First-principles data

Calculations on WSiC$_{2}$ [No. 8] (uniaxially strained by +1% along [100]) with PET-OMAD-S (machine-learned potential) yield an average volume per atom of 12 Å3/atom. With AM05, we obtain for the Mo-Cu compound MoCu [No. 129] (remark: doubtful: it includes the strain energy of another functional's geometry) an E$_{f}$ of 0.2 eV per atom. Calculations on WO3 [Cmcm] with r2SCAN meta-GGA yield a maximum first-shell W–neighbour separation r$_{max}$ of 2.105 Å. With DFT (PBEsol), we obtain for ordered InP$_{0.5}$As$_{0.25}$Sb$_{0.25}$ [No. 8] a G$_{VRH}$ of 26.34 GPa, a VRH Young's modulus of 68.30 GPa, a Poisson's ratio (Voigt–Reuss–Hill average) of 0.296, a hardness (Vickers, empirical estimate) of 3.978 GPa, a longitudinal wave speed c$_{L}$ in a polycrystal of 4.154 km/s and a transverse sound velocity v$_{t}$ of the polycrystalline aggregate of 2.235 km/s. With DFT (PBEsol), we obtain for ordered Ta$_{0.5}$Nb$_{0.5}$C [No. 15] an average volume per atom of 11 Å3/atom. Calculations on ordered GaP$_{0.5}$As$_{0.5}$ [No. 156] with SevenNet-l3i5 (machine-learned potential) yield an average volume per atom of 22 Å3/atom. With MACE-MPA-0 (machine-learned potential), we obtain for an ultrathin sheet of plumbous oxide (PbO) (+0.5% in-plane biaxial strain) a lowest zone-centre optic mode frequency (negative when imaginary) of 73.21 cm^-1. With MACE-MPA-0 (machine-learned potential), we obtain for ordered PtGe$_{0.5}$Si$_{0.5}$ [No. 26] ((001) in-plane biaxial strain of +1%) an energy relative to the unstrained structure of 2.089 meV per atom and a ⟨σ$_{∥}$⟩ (tension positive) of 2.086 GPa. With DFT-LDA, we obtain for CuCo2Te4 [Fd-3m] a D(E) averaged from about 0.4 eV below to about 0.4 eV above E$_{F}$ of 0.484 states/eV per atom. With PET-OMat-S (machine-learned potential), we obtain for Na2GeO3 [Cmc21] (-1.5% biaxial strain in the (001) plane) an energy relative to the unstrained structure of 2.280 meV per atom and a ⟨σ$_{∥}$⟩ (tension positive) of -1.708 GPa. With PET-MAD-S 1.6 (machine-learned potential), we obtain for InBN$_{2}$ [No. 160] (remark: without LO-TO splitting) a highest phonon wavenumber at q = 0 (without LO–TO splitting) of 1166 cm^-1. Calculations on KSrNb$_{2}$O$_{6}$ (potassium strontium niobium oxide) [No. 123] with DFT (PBE) yield a calculated electronic band gap of 0.0 eV.